With transition-state theory on HSE06-D3(BJ)//r²SCAN+rVV10, we obtain for the reaction SiH2CH3* + H* → SiH2* + CH4(g) (elimination from an adsorbed fragment; the group's CH3 leaves with the other site's H) at two neighbouring atoms of a step's edge (Si-SiH2CH3 and Si-H) on Si(001)-(2×1) with SB steps lacking rebonded edge atoms and H passivation away from the reaction site (4.73 nm² supercell) (remark: not checked against measurements) a log10 k (k in s⁻¹) at 400 °C of -8.3, a log10 k (k in s⁻¹) at 600 °C of -3.5, a log10 k (k in s⁻¹) at 800 °C of -0.4 and a log10 k (k in s⁻¹) at 1000 °C of 1.6. With transition-state theory on RPBE//r²SCAN+rVV10, we obtain for the reaction CH3* + H* → CH4(g) (recombinative desorption) at neighbouring atoms of two dimers in one row (Ge-CH3 and Ge-H) on H-terminated Si(001)-(2×1) except at the reaction site (2.36 nm² supercell) (remark: r2SCAN+rVV10 missed its lab check on barriers; a state with two lone dangling bonds may have a lower, spin-polarized form) a log10 of the rate coefficient in s⁻¹ for crossing the barrier from the path's starting point at 400 °C of -3.7, a log10 of the rate coefficient in s⁻¹ for crossing the barrier from the path's starting point at 600 °C of 0.2, a log10 of the rate coefficient in s⁻¹ for crossing the barrier from the path's starting point at 800 °C of 2.6 and a log10 of the rate coefficient in s⁻¹ for crossing the barrier from the path's starting point at 1000 °C of 4.3.